Task: estimate the PET-OMat-S (machine-learned potential) result for AlAg4La5 in P4/mmm, tetragonal (remark: without LO-TO splitting).
Answer: top zone-centre optical mode 195 cm⁻¹

Task: estimate the DFT (PBEsol) result for ZnAg4Sc5 in P4/mmm, tetragonal (remark: without LO-TO splitting).
Answer: top zone-centre optical mode 220 cm⁻¹

Task: estimate the DFT (PBEsol) result for Ir4Al in I4/m (remark: without LO-TO splitting).
Answer: top zone-centre optical mode 290 cm⁻¹

Task: estimate the PET-OMat-S (machine-learned potential) result for PtGeSb in P21/c (remark: without LO-TO splitting).
Answer: top zone-centre optical mode 251 cm⁻¹

Q: What does DFT (PBEsol) give for SnCuAu4Mg2 in R-3m, rhombohedral (remark: without LO-TO splitting)?
A: The top zone-centre optical mode is 241 cm⁻¹.

Task: estimate the SevenNet-l3i5 (machine-learned potential) result for PdZr2Ge2 in P4/mbm, tetragonal (remark: without LO-TO splitting).
Answer: top zone-centre optical mode 264 cm⁻¹

Q: What does PET-OMat-S (machine-learned potential) give for FeCo3 in I4/mmm (remark: without LO-TO splitting)?
A: The top zone-centre optical mode is 284 cm⁻¹.

Q: What does DFT (PBEsol) give for AgAuSc in I4mm, tetragonal (remark: without LO-TO splitting)?
A: The top zone-centre optical mode is 224 cm⁻¹.

Task: estimate the DFT (PBEsol) result for CoTi6S2 in P-62m, hexagonal (remark: without LO-TO splitting).
Answer: top zone-centre optical mode 356 cm⁻¹

Q: What does DFT (PBEsol) give for Ni5FeMn4 in P4/mmm, tetragonal (remark: without LO-TO splitting)?
A: The top zone-centre optical mode is 273 cm⁻¹.

Task: estimate the DFT (PBEsol) result for Ga2NiRuLa in P4/nmm, tetragonal (remark: without LO-TO splitting).
Answer: top zone-centre optical mode 241 cm⁻¹

Task: estimate the DFT (PBEsol) result for Co5Nb in Cmmm, orthorhombic (remark: without LO-TO splitting).
Answer: top zone-centre optical mode 281 cm⁻¹

Task: estimate the rigid-ion Morse (force field) result for Fe2Sr2BaO6 in I4/mmm, tetragonal (remark: not the ground state; without LO-TO splitting).
Answer: top zone-centre optical mode 634 cm⁻¹

Task: estimate the DFT (PBEsol) result for Ga6P5Sb in Cm, monoclinic (remark: without LO-TO splitting).
Answer: top zone-centre optical mode 438 cm⁻¹

Q: What does DFT (PBEsol) give for ZnCu2Au in Pmm2, orthorhombic (remark: without LO-TO splitting)?
A: The top zone-centre optical mode is 218 cm⁻¹.

Task: estimate the rVV10 result for SnTi2Hf2S10 in C2/m, monoclinic (remark: without LO-TO splitting).
Answer: top zone-centre optical mode 334 cm⁻¹

Task: estimate the PET-OMat-S (machine-learned potential) result for VTa2Si2 in P4/mbm, tetragonal (remark: without LO-TO splitting).
Answer: top zone-centre optical mode 488 cm⁻¹

Q: What does DFT (PBEsol) give for AuFeSb4 in P2/m, monoclinic (remark: without LO-TO splitting)?
A: The top zone-centre optical mode is 290 cm⁻¹.

Q: What does SevenNet-l3i5+D3(BJ) (machine-learned potential) give for ScLuY2O6 in P21/c, monoclinic (remark: without LO-TO splitting)?
A: The top zone-centre optical mode is 655 cm⁻¹.

Q: What does DFT (PBEsol) give for LaZn3Si in I4mm (remark: without LO-TO splitting)?
A: The top zone-centre optical mode is 313 cm⁻¹.

Q: What does PET-MAD-S 1.6 (machine-learned potential) give for PtMg2Sr in R3m, rhombohedral (remark: without LO-TO splitting)?
A: The top zone-centre optical mode is 319 cm⁻¹.

Task: estimate the EAM (force field) result for Pd3Pt5 in P4/mmm, tetragonal (remark: without LO-TO splitting).
Answer: top zone-centre optical mode 188 cm⁻¹

Task: estimate the SevenNet-l3i5 (machine-learned potential) result for AlCr5 in Cmmm, orthorhombic (remark: without LO-TO splitting).
Answer: top zone-centre optical mode 369 cm⁻¹

Task: estimate the DFT (PBEsol) result for Au6CuSn12 in R-3 (remark: without LO-TO splitting).
Answer: top zone-centre optical mode 192 cm⁻¹